Simulation summary

Crystal & System & Method & Remark & Result \\
\hline
free-standing Hf₀.₅Zr₀.₅O₂ slab (parent phase: polar orthorhombic Pca21, orientation: (001), cation layers: 6) & polar axis c, Hf and Zr in alternate planes, with 1 × (O²⁻ added on the positive face and O²⁻ taken off on the negative face) per 26 Å² cell, faces named by its polarization as cut & r2SCAN+rVV10 & not checked against measurements; the film left that phase as it relaxed, and what it became depends on the search & cation layer 1 effective coordination number (layers numbered from the +P face) 4.9; cation layer 2 effective coordination number (layers numbered from the +P face) 6.4; cation layer 3 effective coordination number (layers numbered from the +P face) 6.6; cation layer 4 effective coordination number (layers numbered from the +P face) 6.6; cation layer 5 effective coordination number (layers numbered from the +P face) 6.4; cation layer 6 effective coordination number (layers numbered from the +P face) 4.9 \\
free-standing HfO₂ slab (parent phase: polar orthorhombic Pca21, orientation: (001), cation layers: 6) & polar axis along c, 1×2 supercell, 1 O²⁻ transferred from the negative to the positive surface per 52 Å² & r2SCAN+rVV10 & not checked against measurements & cation layer 1 effective coordination number (layers numbered from the +P face) 4.8; cation layer 2 effective coordination number (layers numbered from the +P face) 6.6; cation layer 3 effective coordination number (layers numbered from the +P face) 6.9; cation layer 4 effective coordination number (layers numbered from the +P face) 6.7; cation layer 5 effective coordination number (layers numbered from the +P face) 6.2; cation layer 6 effective coordination number (layers numbered from the +P face) 4.8 \\
antipolar Pbca ZrO₂ (100) slab in vacuum (6 cation layers) & indexed with a = 10.1 Å, b = 5.3 Å, c = 5.1 Å, O adatoms in a peroxo configuration, 2 per 27 Å² cell on each face & r2SCAN+rVV10 & not checked against measurements & eff. coordination no., cation layer 1 from the surface, avg. of both faces 6.5; eff. coordination no., cation layer 2 from the surface, avg. of both faces 6.7; eff. coordination no., cation layer 3 from the surface, avg. of both faces 6.8 \\